First-principles data

At the r²SCAN+rVV10 level, a free-standing (110) slab of tetragonal (P42/nmc) Hf<sub>0.5</sub>Zr<sub>0.5</sub>O<sub>2</sub> with 4 cation layers (indexed on a 3.6 × 3.6 × 5.2 Å cell, Hf and Zr in alternate planes, with 2 H2O taken up on each face per 26 Å² cell) (remark: not checked against measurements; sensitive to the arrangement of H; the k-mesh can miss a band edge) shows an E<sub>vac</sub> − E<sub>VBM</sub> averaged over both surfaces of 5.90 eV, a mean electron affinity of the two faces of 1.01 eV and a theoretical band gap (counting any surface states) of 4.9 eV. At the transition-state theory on r²SCAN+rVV10 (no better than guessing on published processes) level, the initial uptake of (2,4-dimethylpentadienyl)(ethylcyclopentadienyl)ruthenium after the inhibitor butanal (100 Pa; a layer with a one-molecule gap in each cell wherever it stays) on pristine Ru(0001) against a methylated amorphous SiO<sub>2</sub> model of SiOCH bearing 2.8 Si-CH<sub>3</sub> and 1.4 OH groups per nm² (precursor at 10 Pa) (remark: this method missed its lab check on sticking probabilities; first steps on ideal surfaces, not a film's selectivity; one patch of a glass that a learned potential made; the limits are for a further step that takes 1 s or no time; the slab may have a lower form; this approach missed its lab check on selectivity; uptake on Ru(0001) may be too high; uptake on SiOCH may be too low) shows a lower limit of log10 of the uptake-rate ratio Ru(0001)/SiOCH at 150 °C of 10.0 and a maximum log10 ratio of uptake rates, Ru(0001) over SiOCH, at 150 °C (upper bound) of 11.5. According to r²SCAN+rVV10, the etch step *WO2Cl + *Cl → WO2Cl2(g) (the W is an adatom, and takes Cl from the terrace) on W(110) at a terrace loading of 3.5 Cl/nm² (1.13 nm² cell) has an atomic charge of the reacting Cl atom at the transition state from Bader analysis of -0.61 e. According to transition-state theory on rev-vdW-DF2//r²SCAN+rVV10, the reaction O-H* + AlMe2(OiPr) → O-AlMe(OiPr)* + CH4 (AlMe2(OiPr) = isopropoxodimethylaluminium) at a full inhibitor layer of bis(dimethylamino)dimethylsilane (bound by SiMe2(NMe2)2 + H* → SiC4H12N* + C2H7N; 2.1 per nm²) on amorphous SiO<sub>2</sub> surface bearing 4.1 OH groups per nm² (1.45 nm² cell, gas at 10 Pa) (remark: not checked against measurements; one patch of a glass that a learned potential made; the slab has a lower form; with estimated vibrations) has a log10(r<sub>net</sub> / s⁻¹) per site at 150 °C, competing reactions neglected of -4.6, a log10(r<sub>net</sub> / s⁻¹) per site at 250 °C, competing reactions neglected of -4.2 and a log10(r<sub>net</sub> / s⁻¹) per site at 350 °C, competing reactions neglected of -3.9. At the PBEsol (partly with r²SCAN force constants) + T-matrix and Boltzmann transport level, Ca on Ga's site in wurtzite GaN in P63mc (charge -1, no free-carrier scattering, 1e20 defects/cm³, averaged over directions) (remark: the same calculation in r2SCAN missed its lab check on dopants that give free carriers) shows a κ<sub>lat</sub> at room temperature with the defects modeled as pure mass disorder of 180 W/m-K. At the r²SCAN+rVV10//rev-vdW-DF2 level, atomic C adsorbed on Ir(211) (remark: the same calculation in rev-vdW-DF2 missed its lab check) shows a formation energy ΔE<sub>f</sub> with respect to gaseous CH<sub>4</sub> and H<sub>2</sub> of 1.29 eV. According to r²SCAN with HSE06 band edges, Bi on Si's site in 4H-SiC in P63mc (on the 2b site with 4 C neighbours at a mean 1.89 Å, in the growth that favours it most, with chemical potentials relative to the elements of 0 eV for Bi and -0.59 eV for Si) (remark: a lower state may be missing; not converged with the cell's size; not checked against measurements) has a formation energy at the VBM for charge state +1 of 3.38 eV, a formation energy at the VBM for charge state -1 of 9.88 eV and a ΔH<sub>f</sub> (E<sub>F</sub> = E<sub>VBM</sub> + E<sub>g</sub>/2) of 4.95 eV. At the rev-vdW-DF2 level, AlI adsorbed on Al-terminated θ-CuAl2(001) shows a nearest surface Cu distance from adsorbate Al of 2.62 angstrom, a minimum Al(ads)-Al(surf) bond distance of 2.67 angstrom, a nearest surface Al distance from adsorbate I of 2.82 angstrom and a r(Al–I) within the adsorbate of 2.80 angstrom. At the r2SCAN level, an interstitial O2 molecule in amorphous In-Ga oxide (In:Ga = 1:1) (at a site beside a void where it rests at charge 0 as a triplet O2 molecule, with O bonded to no metal, and O bonded to no metal) (remark: a learned potential made the glass; not checked against measurements, and a related check on crystals missed; one site in one model) shows a (0/−2) charge transition level below the CBM of 0.30 eV, a (0/−1) charge transition level below the CBM of 0.31 eV and a (−1/−2) charge transition level below the CBM of 0.28 eV. At the RPBE on rescaled r²SCAN geometries level, the V_Al–He complex in cubic ruthenium monoaluminide in Pm-3m (He next to 7 Al and 7 Ru, one Ru atom moved from its own site to a site of Al) (remark: not checked against measurements; the lone vacancy reconstructs, with one Ru atom moved from its own site to a site of Al) shows an E<sub>b</sub> of interstitial He to the vacancy (no ZPE, E<sub>b</sub> > 0 for attraction) of 2.99 eV and a zero-point-corrected vacancy binding energy E<sub>bind</sub> of interstitial He (ZPE from r2SCAN, positive when binding is favorable) of 3.01 eV. According to r2SCAN, an O atom (bonded to 2 Ga and 1 Zn; 3.66 Å from the defect) at interstitial H (charge -1; as H on metal; nearest metals Ga at 1.6 Å, Zn at 2.4 Å, Ga at 3.0 Å, Ga at 3.2 Å and Zn at 3.3 Å) in amorphous gallium-zinc oxide (1:1 Ga:Zn) (remark: such values missed their lab check; a learned potential made the glass; usually not the lowest form at this charge) has a ¹⁷O QCC (C_Q) of 5.92 MHz and a quadrupolar asymmetry of 0.04. At the PBE0-D3(BJ)//ωB97X-D3(BJ) level, the gas-phase silylation Mo((CH3)3CN)2(N(CH3)2)2 + Si2H6 → Mo((CH3)3CN)2(N(CH3)2)(SiH3) + SiH3N(CH3)2 (remark: not checked against measurements) shows an activation enthalpy at 298 K relative to the separated reactants on the singlet surface of 57.7 kJ mol⁻¹. According to ωB97M-V//ωB97X-D3(BJ), gaseous H2S (name: hydrogen sulfide) has a S 3p weight in the hole orbital created by vertical ionization of 100 % and a hole-orbital RMS radius (vertical ionisation) of 1.2 angstrom. According to r²SCAN+rVV10, the Ba<sub>2</sub>ZrO<sub>4</sub> member of the Ruddlesden-Popper homologous series ((001) film at +2% biaxial strain, space group P42/ncm) (remark: not checked against measurements) has an average bond length d<sub>av</sub> of Ba of 2.868 angstrom, a shortest nearest-neighbour bond length at Ba sites of 2.594 angstrom, an effective CN of Ba atoms of 8.2, a maximum Ba displacement from the ideal position of 0.06 angstrom, an average bond length d<sub>av</sub> of Zr of 2.120 angstrom and a shortest nearest-neighbour bond length at Zr sites of 2.097 angstrom. According to RPBE//rev-vdW-DF2, MoO<sub>2</sub>Cl<sub>2</sub>* + SiI<sub>3</sub>* -> MoO<sub>2</sub>Cl* + SiClI<sub>3</sub>* on Si-terminated Mo<sub>3</sub>Si (110) (remark: this method puts whole depositions too far uphill) has a reaction energy E<sub>rxn</sub>, non-interacting separate adsorbates of -0.26 eV. According to LDA, rutile TiO2 ((001) film at +1% biaxial strain, space group P42/mnm, the ideal rutile cell's axes a ≤ b, single domain at 0 K and fixed strain) (remark: the same calculation in r2SCAN+rVV10 missed its lab check; undoped rutile TiO2 comes out much too soft) has a smallest principal value of the zero-frequency dielectric tensor of 289, a middle principal value of the diagonalised static permittivity tensor of 289 and a largest principal static dielectric constant of 520.